Computed values

We ran DFT-r2SCAN on cubic Cd<sub>3</sub>F<sub>12</sub>NaRb<sub>4</sub> in Im-3m and found that its absorption cross section per unit volume of a small sphere in water from 400 to 700 nm is 3.7 μm²/μm³ and its absorption cross section per unit volume of a small sphere in water from 700 to 1350 nm is 4.4 μm²/μm³.
When orthorhombic Mg<sub>8</sub>PtSn<sub>2</sub> in Immm is calculated with DFT-r2SCAN, the absorption cross section per unit volume of a small sphere in water from 400 to 700 nm is 8.8 μm²/μm³ and the absorption cross section per unit volume of a small sphere in water from 700 to 1350 nm is 3.5 μm²/μm³.
When orthorhombic Pt<sub>6</sub>Y<sub>5</sub>Zr in Immm is calculated with DFT-r2SCAN, the absorption cross section per unit volume of a small sphere in water from 400 to 700 nm is 26 μm²/μm³ and the absorption cross section per unit volume of a small sphere in water from 700 to 1350 nm is 8.3 μm²/μm³.
We ran DFT-r2SCAN on monoclinic PSe<sub>2</sub>Y<sub>4</sub>Zn in P2/m and found that its absorption cross section per unit volume of a small sphere in water from 400 to 700 nm is 21 μm²/μm³ and its absorption cross section per unit volume of a small sphere in water from 700 to 1350 nm is 11 μm²/μm³.
When orthorhombic Al<sub>5</sub>Cu<sub>3</sub>La<sub>2</sub> in Ibam is calculated with DFT-r2SCAN, the absorption cross section per unit volume of a small sphere in water from 400 to 700 nm is 15 μm²/μm³ and the absorption cross section per unit volume of a small sphere in water from 700 to 1350 nm is 7.4 μm²/μm³.
We ran r²SCAN+rVV10 on monoclinic Ag<sub>2</sub>Br<sub>8</sub>PbPd in P2/m and found that its absorption cross section per unit volume of a small sphere in water from 400 to 700 nm is 22 μm²/μm³ and its absorption cross section per unit volume of a small sphere in water from 700 to 1350 nm is 11 μm²/μm³.
When orthorhombic BaPdZn<sub>2</sub> in Cmcm is calculated with DFT-r2SCAN, the absorption cross section per unit volume of a small sphere in water from 400 to 700 nm is 28 μm²/μm³ and the absorption cross section per unit volume of a small sphere in water from 700 to 1350 nm is 5.8 μm²/μm³.
We ran DFT-r2SCAN on monoclinic B<sub>2</sub>PtRh<sub>3</sub> in Pm and found that its absorption cross section per unit volume of a small sphere in water from 400 to 700 nm is 18 μm²/μm³ and its absorption cross section per unit volume of a small sphere in water from 700 to 1350 nm is 4.5 μm²/μm³.
We ran DFT-r2SCAN on tetragonal Ga<sub>2</sub>MoNi<sub>9</sub> in P4/mmm and found that its absorption cross section per unit volume of a small sphere in water from 400 to 700 nm is 12 μm²/μm³ and its absorption cross section per unit volume of a small sphere in water from 700 to 1350 nm is 2.5 μm²/μm³.
When orthorhombic Pd<sub>2</sub>Te in Pnma is calculated with DFT-r2SCAN, the absorption cross section per unit volume of a small sphere in water from 400 to 700 nm is 22 μm²/μm³ and the absorption cross section per unit volume of a small sphere in water from 700 to 1350 nm is 5.8 μm²/μm³.
We ran DFT-r2SCAN on orthorhombic IrSbSc in Pnma and found that its absorption cross section per unit volume of a small sphere in water from 400 to 700 nm is 13 μm²/μm³ and its absorption cross section per unit volume of a small sphere in water from 700 to 1350 nm is 6.7 μm²/μm³.
We ran DFT-r2SCAN on orthorhombic Au<sub>2</sub>Ge<sub>4</sub>La<sub>3</sub>Rh<sub>2</sub> in Immm and found that its absorption cross section per unit volume of a small sphere in water from 400 to 700 nm is 16 μm²/μm³ and its absorption cross section per unit volume of a small sphere in water from 700 to 1350 nm is 6.8 μm²/μm³.
We ran DFT-r2SCAN on BaLa4Al5 in P4/mmm and found that its absorption cross section per unit volume of a small sphere in water from 400 to 700 nm is 15 μm²/μm³ and its absorption cross section per unit volume of a small sphere in water from 700 to 1350 nm is 3.6 μm²/μm³.
When hexagonal PPdY in P6<sub>3</sub>/mmc is calculated with DFT-r2SCAN, the absorption cross section per unit volume of a small sphere in water from 400 to 700 nm is 15 μm²/μm³ and the absorption cross section per unit volume of a small sphere in water from 700 to 1350 nm is 3.4 μm²/μm³.
We ran DFT-r2SCAN on tetragonal ordered Mg<sub>0.8</sub>Zn<sub>0.2</sub>Rh in P4/mmm and found that its absorption cross section per unit volume of a small sphere in water from 400 to 700 nm is 25 μm²/μm³ and its absorption cross section per unit volume of a small sphere in water from 700 to 1350 nm is 5.4 μm²/μm³.
When tetragonal S<sub>5</sub>ScY<sub>4</sub> in I4/mmm is calculated with DFT-r2SCAN, the absorption cross section per unit volume of a small sphere in water from 400 to 700 nm is 66 μm²/μm³ and the absorption cross section per unit volume of a small sphere in water from 700 to 1350 nm is 2.4 μm²/μm³.
When Sc2Co3Ru in R-3m is calculated with DFT-r2SCAN, the absorption cross section per unit volume of a small sphere in water from 400 to 700 nm is 13 μm²/μm³ and the absorption cross section per unit volume of a small sphere in water from 700 to 1350 nm is 3.7 μm²/μm³.
We ran DFT-r2SCAN on Rh2SiAs in Pmc21 and found that its absorption cross section per unit volume of a small sphere in water from 400 to 700 nm is 9.8 μm²/μm³ and its absorption cross section per unit volume of a small sphere in water from 700 to 1350 nm is 3.2 μm²/μm³.
When tetragonal AuLaPtSi<sub>2</sub> in P4/nmm is calculated with DFT-r2SCAN, the absorption cross section per unit volume of a small sphere in water from 400 to 700 nm is 16 μm²/μm³ and the absorption cross section per unit volume of a small sphere in water from 700 to 1350 nm is 8.8 μm²/μm³.
When tetragonal AuGe<sub>2</sub>LaMn in I-4m2 is calculated with DFT-r2SCAN, the absorption cross section per unit volume of a small sphere in water from 400 to 700 nm is 12 μm²/μm³ and the absorption cross section per unit volume of a small sphere in water from 700 to 1350 nm is 5.8 μm²/μm³.
We ran DFT-r2SCAN on hexagonal CuSiY in P6<sub>3</sub>/mmc and found that its absorption cross section per unit volume of a small sphere in water from 400 to 700 nm is 23 μm²/μm³ and its absorption cross section per unit volume of a small sphere in water from 700 to 1350 nm is 4.4 μm²/μm³.
We ran DFT-r2SCAN on cubic Fe<sub>4</sub>ZnZr in F-43m and found that its absorption cross section per unit volume of a small sphere in water from 400 to 700 nm is 15 μm²/μm³ and its absorption cross section per unit volume of a small sphere in water from 700 to 1350 nm is 4.4 μm²/μm³.
We ran DFT-r2SCAN on cubic Yb (ytterbium) in Fm-3m and found that its absorption cross section per unit volume of a small sphere in water from 400 to 700 nm is 23 μm²/μm³ and its absorption cross section per unit volume of a small sphere in water from 700 to 1350 nm is 6.7 μm²/μm³.
We ran DFT-r2SCAN on Na2Pt3Ga in R-3m and found that its absorption cross section per unit volume of a small sphere in water from 400 to 700 nm is 18 μm²/μm³ and its absorption cross section per unit volume of a small sphere in water from 700 to 1350 nm is 6.4 μm²/μm³.
We ran DFT-r2SCAN on Zr2Rh2In3 in C2/m and found that its absorption cross section per unit volume of a small sphere in water from 400 to 700 nm is 14 μm²/μm³ and its absorption cross section per unit volume of a small sphere in water from 700 to 1350 nm is 5.4 μm²/μm³.
When tetragonal LaMgP<sub>2</sub>Pd<sub>5</sub> in P4/mmm is calculated with DFT-r2SCAN, the absorption cross section per unit volume of a small sphere in water from 400 to 700 nm is 19 μm²/μm³ and the absorption cross section per unit volume of a small sphere in water from 700 to 1350 nm is 3.8 μm²/μm³.
When TiMoNi6 in Pmm2 is calculated with DFT-r2SCAN, the absorption cross section per unit volume of a small sphere in water from 400 to 700 nm is 7.8 μm²/μm³ and the absorption cross section per unit volume of a small sphere in water from 700 to 1350 nm is 3.0 μm²/μm³.
When orthorhombic CoSn<sub>2</sub>Y in Immm is calculated with DFT-r2SCAN, the absorption cross section per unit volume of a small sphere in water from 400 to 700 nm is 12 μm²/μm³ and the absorption cross section per unit volume of a small sphere in water from 700 to 1350 nm is 5.9 μm²/μm³.
When tetragonal AgMg<sub>4</sub>Ni in P4/mmm is calculated with DFT-r2SCAN, the absorption cross section per unit volume of a small sphere in water from 400 to 700 nm is 12 μm²/μm³ and the absorption cross section per unit volume of a small sphere in water from 700 to 1350 nm is 5.4 μm²/μm³.
When orthorhombic In<sub>3</sub>MgSc<sub>2</sub> in Cmmm is calculated with DFT-r2SCAN, the absorption cross section per unit volume of a small sphere in water from 400 to 700 nm is 15 μm²/μm³ and the absorption cross section per unit volume of a small sphere in water from 700 to 1350 nm is 5.8 μm²/μm³.
We ran DFT-r2SCAN on monoclinic C<sub>5</sub>Nb<sub>6</sub> and found that its absorption cross section per unit volume of a small sphere in water from 400 to 700 nm is 14 μm²/μm³ and its absorption cross section per unit volume of a small sphere in water from 700 to 1350 nm is 3.9 μm²/μm³.
We ran DFT-r2SCAN on hexagonal Ca<sub>2</sub>PtSi<sub>3</sub> in P6/mmm and found that its absorption cross section per unit volume of a small sphere in water from 400 to 700 nm is 11 μm²/μm³ and its absorption cross section per unit volume of a small sphere in water from 700 to 1350 nm is 11 μm²/μm³.